Simulation summary

Q: What does r2SCAN+rVV10 give for a Mo interstitial in ordered GeSe₀.₂₅S₀.₇₅ (P-1) (an ordered alloy) (remark: the spin is unsure; a lower state may be missing)?
A: The number of unpaired spins in charge state +4 is 2, the number of unpaired spins in charge state +2 is 0.0, the number of unpaired spins in charge state 0 is 0.0, the number of unpaired spins in charge state -2 is 0.0, the number of unpaired spins in charge state -4 is 0.0 and the local magnetic moment on the Mo atom in charge state +4, within its PAW sphere is 1.51 Bohr magnetons.